DFT results

[HISS] (Al_Ga + H) near the a-SiO2/a-InGaZnO4 interface (model 2), in the amorphous InGaZnO4, 4.1 Å away from interface 1 (remark: one site in one model; not checked against measurements): hydrogen binding energy (positive when bound, relative to the free atom) for EF at the top of the valence band of amorphous InGaZnO4 = 5.92 eV, E_bind of H (isolated-atom reference, positive = stable against loss of the atom), EF at mid-gap of amorphous InGaZnO4 = 4.15 eV, energy released on binding a free H atom, with the Fermi level at the conduction-band minimum of amorphous InGaZnO4 = 2.37 eV
[HISS] Ge dangling bond (backed by two Si and one Ge) with added H near the interface of SiO2 on relaxed Si0.5Ge0.5(001), 0.5 angstroms inside the Si0.5Ge0.5 from interface 2 (remark: one site in one model; a lower structure may be missing; the same calculation in HSE06 missed its lab check): energy released on binding a free H atom, with the defect in charge state 0 both before and after = 3.36 eV, binding energy relative to an isolated H atom (positive if bound) with the Fermi level at the valence band maximum of Si0.5Ge0.5 = 3.36 eV, E_bind(H) (isolated-atom reference, exothermic positive, EF at midgap of Si0.5Ge0.5) = 3.21 eV, binding energy relative to an isolated H atom with the Fermi level at the conduction band minimum of Si0.5Ge0.5 (positive = bound) = 2.62 eV
[r2SCAN meta-GGA] Si vacancy with added H near the interface of SiO2 on Si(001) (model 3), Si side of interface 1, d = 3.4 Å (remark: one site in one model; a nearby site is lower; a lower state of another sort isn't counted; includes a wider rearrangement of the stack; not checked against measurements): energy released on binding a free H atom, with the defect in charge state 0 both before and after = 2.77 eV, binding energy relative to an isolated H atom with the Fermi level at the Si valence band maximum (positive = bound) = 2.83 eV, BE relative to gas-phase atomic H (EF = (EC + EV)/2 of Si, positive = favorable binding) = 2.91 eV
[r2SCAN meta-GGA] In-site Mg with added H close to the a-Al2O3/a-In3GaZn2O8 interface, in the amorphous In3GaZn2O8, 2.4 Å away from interface 1 (remark: one site in one model; includes a wider rearrangement of the stack; not checked against measurements): energy released on binding a free H atom, with the defect in charge state +1 both before and after = 4.32 eV, hydrogen binding energy (positive when bound, relative to the free atom) for EF at the top of the valence band of amorphous In3GaZn2O8 = 4.67 eV
[HISS] O-deficient site (V_O) with added H close to the a-HfO2/a-In2O3 interface, in the amorphous In2O3, 1.3 Å away from interface 1 (remark: one site in one model; a nearby site is lower; a lower state of another sort isn't counted; a lower structure may be missing; the passivant doesn't stay bonded at the defect; its depth differs with its charge; not checked against measurements): hydrogen binding energy (positive when bound, relative to the free atom) for EF at the top of the valence band of amorphous In2O3 = 5.91 eV, E_bind of H (isolated-atom reference, positive = stable against loss of the atom), EF at mid-gap of amorphous In2O3 = 4.43 eV, energy released on binding a free H atom, with the Fermi level at the conduction-band minimum of amorphous In2O3 = 2.95 eV
[HSE06 hybrid DFT] N dangling bond (backed by three Ga) with added H near the interface of SiO2 on the polar faces of Al0.25Ga0.75N, at a depth of 1.1 Å in Al0.25Ga0.75N, measured from interface 2 between its N face (000-1) and SiO2 (remark: one site in one model; a lower structure may be missing; not checked against measurements): energy released on binding a free H atom, with the defect in charge state 0 both before and after = 4.64 eV, E_bind(H) (isolated-atom reference, exothermic positive, EF at midgap of Al0.25Ga0.75N) = 4.64 eV, binding energy relative to an isolated H atom with the Fermi level at the conduction band minimum of Al0.25Ga0.75N (positive = bound) = 2.91 eV
[r2SCAN meta-GGA] O-deficient site (V_O) with added H close to the a-Al2O3/a-InGaZnO4 interface, in the amorphous InGaZnO4, 1.5 Å away from interface 1 (remark: one site in one model; a nearby site is lower; a lower state of another sort isn't counted; a lower structure may be missing; the passivant doesn't stay bonded at the defect; not checked against measurements): hydrogen binding energy (positive when bound, relative to the free atom) for EF at the top of the valence band of amorphous InGaZnO4 = 4.66 eV, E_bind of H (isolated-atom reference, positive = stable against loss of the atom), EF at mid-gap of amorphous InGaZnO4 = 3.90 eV, energy released on binding a free H atom, with the Fermi level at the conduction-band minimum of amorphous InGaZnO4 = 3.15 eV
[HISS] complex of added H and an N dangling bond (two Si nearest neighbors) in the vicinity of the Si3N4/Si(001) interface, in the amorphous Si3N4, 0.6 Å away from interface 2 (remark: one site in one model; a lower structure may be missing; not checked against measurements): binding energy relative to an isolated H atom with the Fermi level at the Si valence band maximum (positive = bound) = 4.19 eV, BE relative to gas-phase atomic H (EF = (EC + EV)/2 of Si, positive = favorable binding) = 3.49 eV, binding energy referenced to a single H atom in vacuum (n-type limit with EF at the Si CBM, positive for exothermic binding) = 2.78 eV
[HISS] Ga-site Sn with added H close to the a-HfO2/a-InGaZnO4 interface, in the amorphous InGaZnO4, 6.2 Å away from interface 1 (remark: one site in one model; not checked against measurements): energy released on binding a free H atom, with the defect in charge state +1 both before and after = 1.46 eV, hydrogen binding energy (positive when bound, relative to the free atom) for EF at the top of the valence band of amorphous InGaZnO4 = 5.88 eV, E_bind of H (isolated-atom reference, positive = stable against loss of the atom), EF at mid-gap of amorphous InGaZnO4 = 4.10 eV, energy released on binding a free H atom, with the Fermi level at the conduction-band minimum of amorphous InGaZnO4 = 2.33 eV
[HISS] an O vacancy with added H near the interface of amorphous HfO2 on amorphous SiO2, 1.2 Å into the amorphous HfO2 from interface 1 (remark: one site in one model; a nearby site is lower; a lower state of another sort isn't counted; a lower structure may be missing; the passivant doesn't stay bonded at the defect; includes a wider rearrangement of the stack; not checked against measurements): hydrogen binding energy (positive when bound, relative to the free atom) for EF at the top of the valence band of amorphous HfO2 = 6.36 eV, E_bind of H (isolated-atom reference, positive = stable against loss of the atom), EF at mid-gap of amorphous HfO2 = 3.18 eV
[r2SCAN meta-GGA] O-deficient site (V_O) with added H close to the a-Al2O3/a-InGaZn4O7 interface, in the amorphous Al2O3, 0.1 Å away from interface 1 (remark: one site in one model; a nearby site is lower; a lower state of another sort isn't counted; a lower structure may be missing; not checked against measurements): energy released on binding a free H atom, with the Fermi level at the conduction-band minimum of amorphous InGaZn4O7 = 2.58 eV
[HSE06 hybrid DFT] O-deficient site (V_O) with added H close to the a-Al2O3/a-InGa3Zn2O8 interface, in the amorphous Al2O3, 0.7 Å away from interface 1 (remark: one site in one model; a lower structure may be missing; the passivant doesn't stay bonded at the defect; includes a wider rearrangement of the stack; not checked against measurements): hydrogen binding energy (positive when bound, relative to the free atom) for EF at the top of the valence band of amorphous InGa3Zn2O8 = 6.00 eV, E_bind of H (isolated-atom reference, positive = stable against loss of the atom), EF at mid-gap of amorphous InGa3Zn2O8 = 4.57 eV, energy released on binding a free H atom, with the Fermi level at the conduction-band minimum of amorphous InGa3Zn2O8 = 3.14 eV
[HISS] Si DB (back bonds: 2 Si, 1 O) + H near the HfO2/Si(001) interface, 0.6 Å inside the Si from interface 2, where its bottom (001) surface meets HfO2 (remark: one site in one model; a lower structure may be missing; the same calculation in HSE06 missed its lab check): energy released on binding a free H atom, with the defect in charge state 0 both before and after = 3.65 eV, binding energy relative to an isolated H atom with the Fermi level at the Si valence band maximum (positive = bound) = 3.18 eV, BE relative to gas-phase atomic H (EF = (EC + EV)/2 of Si, positive = favorable binding) = 3.65 eV, binding energy referenced to a single H atom in vacuum (n-type limit with EF at the Si CBM, positive for exothermic binding) = 3.58 eV
[HISS] O vacancy with added H near the interface of SiO2 on the polar faces of GaN, 0.7 Å into amorphous SiO2 from interface 1 (Ga face, (0001), of GaN) (remark: one site in one model; the passivant doesn't stay bonded at the defect; not checked against measurements): binding energy relative to an isolated H atom (positive if bound) with the Fermi level at the valence band maximum of GaN = 4.20 eV
[HSE06 hybrid DFT] O dangling bond (backed by one Si) with added H near the interface of SiO2 on Si0.75Ge0.25(001) strained to Si, in the amorphous SiO2, 5.4 Å away from interface 1 (remark: one site in one model; has a partly filled orbital; a lower structure may be missing; this method missed its lab check): energy released on binding a free H atom, with the defect in charge state 0 both before and after = 5.43 eV
[HSE06 hybrid DFT] an O vacancy with added H near the interface of amorphous Al2O3 on bixbyite In2O3(001), 5.2 Å into the amorphous Al2O3 from interface 1 (remark: one site in one model; the defect moves or rebonds away from this site; the passivant doesn't stay bonded at the defect; includes a wider rearrangement of the stack; not checked against measurements): hydrogen binding energy referenced to the isolated atom in the n-type limit (Fermi energy at the CBM of bixbyite In2O3, positive if favorable) = 5.58 eV
[r2SCAN meta-GGA] an O vacancy with added H near the interface of amorphous HfO2 on amorphous In3GaZn2O8, 0.5 Å into the amorphous In3GaZn2O8 from interface 1 (remark: one site in one model; the passivant doesn't stay bonded at the defect; not checked against measurements): energy released on binding a free H atom, with the defect in charge state +1 both before and after = 3.79 eV, energy released on binding a free H atom, with the Fermi level at the conduction-band minimum of amorphous In3GaZn2O8 = 2.91 eV
[HISS] a Si dangling bond (backed by three N) with added H near the interface of SiO2 on Si3N4 (model 2), 2.4 Å into the amorphous Si3N4 from interface 2 (remark: one site in one model; a lower structure may be missing; not checked against measurements): energy released on binding a free H atom, with the defect in charge state 0 both before and after = 4.14 eV, hydrogen binding energy (positive when bound, relative to the free atom) for EF at the top of the valence band of amorphous Si3N4 = 2.61 eV, E_bind of H (isolated-atom reference, positive = stable against loss of the atom), EF at mid-gap of amorphous Si3N4 = 4.14 eV, energy released on binding a free H atom, with the Fermi level at the conduction-band minimum of amorphous Si3N4 = 2.04 eV
[r2SCAN meta-GGA] Ga dangling bond (backed by two As and one O) with added H near the interface of Al2O3 on Ga-terminated GaAs(001), 0.7 Å deep in GaAs, from interface 1 at its cation-terminated top (001) face bordering Al2O3 (remark: one site in one model; a lower structure may be missing; not checked against measurements): energy released on binding a free H atom, with the defect in charge state 0 both before and after = 3.18 eV, binding energy relative to an isolated H atom (positive if bound) with the Fermi level at the valence band maximum of GaAs = 2.40 eV, E_bind(H) (isolated-atom reference, exothermic positive, EF at midgap of GaAs) = 2.83 eV, binding energy relative to an isolated H atom with the Fermi level at the conduction band minimum of GaAs (positive = bound) = 3.18 eV
[HSE06+D3(BJ)] O dangling bond (back-bonded to two Al atoms) with added H near the amorphous Al2O3/monolayer MoS2 interface, in the amorphous Al2O3, 1.2 Å away from interface 1 (remark: one site in one model; a lower structure may be missing; not checked against measurements): energy released on binding a free H atom, with the defect in charge state 0 both before and after = 5.54 eV, binding energy (positive if bound) relative to a free H atom (Fermi level at mid-gap of monolayer MoS2) = 4.79 eV, binding energy (positive if bound) relative to a free H atom (Fermi level at the CBM of monolayer MoS2) = 3.73 eV
[HSE06 hybrid DFT] O-deficient site (V_O) with added H close to the a-HfO2/a-InGaZn4O7 interface, in the amorphous InGaZn4O7, 6.7 Å away from interface 1 (remark: one site in one model; a lower structure may be missing; the passivant doesn't stay bonded at the defect; includes a wider rearrangement of the stack; its depth differs with its charge; not checked against measurements): hydrogen binding energy (positive when bound, relative to the free atom) for EF at the top of the valence band of amorphous InGaZn4O7 = 5.04 eV, E_bind of H (isolated-atom reference, positive = stable against loss of the atom), EF at mid-gap of amorphous InGaZn4O7 = 3.81 eV, energy released on binding a free H atom, with the Fermi level at the conduction-band minimum of amorphous InGaZn4O7 = 2.57 eV
[r2SCAN meta-GGA] regular C-C bond with added H near the interface of SiO2 on the polar faces of 4H-SiC (model 4), at a depth of 1.1 Å in 4H-SiC, measured from interface 1 between its Si face (0001) and SiO2 (remark: one site in one model; the passivant doesn't stay bonded at the defect; the defect moves or rebonds away from this site; not checked against measurements): energy released on binding a free H atom, with the defect in charge state 0 both before and after = 1.61 eV, hydrogen binding energy referenced to the isolated atom (Fermi energy at the center of the 4H-SiC bandgap, positive if favorable) = 1.61 eV
[HISS] an O vacancy with added H near the interface of amorphous HfO2 on amorphous InGa3Zn2O8, 2.5 Å into the amorphous InGa3Zn2O8 from interface 1 (remark: one site in one model; includes a wider rearrangement of the stack; a lower structure may be missing; the passivant doesn't stay bonded at the defect; not checked against measurements): hydrogen binding energy (positive when bound, relative to the free atom) for EF at the top of the valence band of amorphous InGa3Zn2O8 = 6.79 eV, E_bind of H (isolated-atom reference, positive = stable against loss of the atom), EF at mid-gap of amorphous InGa3Zn2O8 = 4.89 eV
[HISS] an O vacancy with added H near the interface of orthorhombic Hf0.5Zr0.5O2(100) on amorphous SiO2, 0.7 Å into the orthorhombic Hf0.5Zr0.5O2 from interface 1 (remark: one site in one model; not checked against measurements): energy released on binding a free H atom, with the defect in charge state +1 both before and after = 3.71 eV, energy released on binding a free H atom, with the defect in charge state 0 both before and after = 3.40 eV, binding energy (positive if bound) relative to a free H atom (Fermi level at the CBM of orthorhombic Hf0.5Zr0.5O2) = 3.40 eV